- amorphous SiO<sub>2</sub> surface bearing 4.1 OH groups per nm², reaction O-H* + O-SiH2(NEt2)* → (O)2SiH2* + HNEt2 (later ligand exchange; following O-H* + SiH2(NEt2)2 → O-SiH2(NEt2)* + HNEt2; the grafted Si is bonded to one O of the surface), 1.45 nm² surface cell: transition-state theory on ωB97M-V//r2SCAN+rVV10 (remark: r2SCAN+rVV10 missed its lab check on barriers; may be largely strain; one patch of a glass that a learned potential made) log10 of the rate constant in s⁻¹ at 100 °C 4.9, log10 of the rate constant in s⁻¹ at 200 °C 6.5, log10 of the rate constant in s⁻¹ at 300 °C 7.5, log10 of the rate constant in s⁻¹ at 400 °C 8.2